Calculated properties

a learned potential, Reuss's bound at 300 K, on a structure that the potential relaxed and DFT didn't run on ZrReCo (Imma, No. 74) finished: K_R (300 K, MLIP) = 196.5 GPa
a learned potential, Reuss's bound at 300 K, on a structure that the potential relaxed and DFT didn't run on La3Se4 (I-43d) finished: K_R (300 K, MLIP) = 70.5 GPa
a learned potential, Reuss's bound at 300 K, on a structure that the potential relaxed and DFT didn't run on Li6Ni3In5GaO15 (C2/c, No. 15) finished: K_R (300 K, MLIP) = 127.1 GPa
a learned potential, Reuss's bound at 300 K, on a structure that the potential relaxed and DFT didn't run on Cu6Mn13Al5Te24 (C222, No. 21) finished: K_R (300 K, MLIP) = 47.1 GPa